Al-Cu compound AlCu (space group R-3m), Ag_Cu, 1 in every 16 substituted by GGA-PBE (remark: doubtful: it includes the strain energy of another functional's geometry) -> energy of substitution 0.32 eV
ordered Sc0.5Al0.5N (space group Cm), Ge_Al (site 1 of 2), 1 in every 9 substituted by GGA-PBE -> energy of substitution 3.54 eV
ordered CdSe0.25Te0.75 (space group P3m1), S_Te (site 1 of 3), 1 in every 12 substituted by PET-OMat-S+D3(BJ) (machine-learned potential) -> energy of substitution -0.55 eV
KMgScN2 (potassium magnesium scandium nitride) (space group P-4m2), Bi_Mg, 1 in every 8 substituted by GGA-PBE (remark: doubtful: it includes the strain energy of another functional's geometry) -> energy of substitution 3.20 eV
1T-TiTe2 (space group P-3m1), Sb substituting for Te, 1 in 18 by PBE+D3(BJ) -> energy of substitution 0.96 eV
alpha-Si3N4, O_N (site 2 of 4), 1 in every 16 substituted by GGA-PBE (remark: doubtful: it includes the strain energy of another functional's geometry) -> energy of substitution 1.49 eV
RbTlO (rubidium thallium oxide) (space group P4/nmm), N_O, 1 in every 8 substituted by MACE-MPA-0 (machine-learned potential) -> energy of substitution 5.12 eV
hexagonal InGaO3 (space group P63/mmc), Sn_In, 1 in every 6 substituted by LDA -> energy of substitution 0.80 eV